First-principles data

According to DFT (r2SCAN), rhombohedral ordered Hf$_{1.5}$Zr$_{0.5}$CN [R3m, No. 160] has a unit-cell edge length a of 3.252 angstrom and a c of 31.94 angstrom.
At the DFT (r2SCAN) level, Si substituting for Ge in Rb2CdGe [Cmcm] (1 in 8) shows a unit-cell edge length a of 11.01 angstrom, a cell parameter along the b axis of 8.348 angstrom, a c of 6.490 angstrom, an average distance from the impurity site to the 2 nearest atoms of 2.554 angstrom and a per-atom volume change ΔV/V$_0$ of -0.203 %.
According to hybrid DFT (HSE06), P at the O position (P$_{O}$) (next to 2 Ti) in Ruddlesden-Popper distrontium titanate [I4/mmm, No. 139] (1 in 20) has a unit-cell edge length a of 4.024 angstrom, a c of 12.45 angstrom, an average distance from the impurity site to the 2 nearest atoms of 2.372 angstrom and a per-atom volume change ΔV/V$_0$ of 6.625 %.
At the DFT (r2SCAN) level, triclinic ferrous dititanate (FeTi$_2$O$_5$) [P$\bar{1}$, No. 2] shows a unit-cell edge length a of 5.101 angstrom, a cell parameter along the b axis of 5.639 angstrom and a c of 7.087 angstrom.
According to DFT (PBEsol), Ge substituting for Sn in Fe6SnSi [P4/mmm] (1 in 4) has a unit-cell edge length a of 3.969 angstrom, a c of 5.848 angstrom, an average distance from the impurity site to the 14 nearest atoms of 2.621 angstrom and a per-atom volume change ΔV/V$_0$ of -1.939 %.
At the DFT (r2SCAN) level, ScNbCo4 [F-43m] shows a unit-cell edge length a of 6.718 angstrom.
According to DFT (r2SCAN), Ta2W [I4/mmm] has a unit-cell edge length a of 3.243 angstrom, a c of 9.825 angstrom, a D$_{calc}$ of 17.54 g/cm^3, an average nearest-neighbor distance of 2.783 angstrom and a minimum atomic pair distance r$_{min}$ of 2.783 angstrom.
According to DFT (r2SCAN), Si at the Pd position (Si$_{Pd}$) (site 1 of 2) in D022 NbPd$_3$ [I4/mmm, No. 139] (16.7% Si) has a unit-cell edge length a of 3.874 angstrom, a c of 8.074 angstrom, an average distance from the impurity site to the 12 nearest atoms of 2.778 angstrom and a per-atom volume change ΔV/V$_0$ of -0.786 %.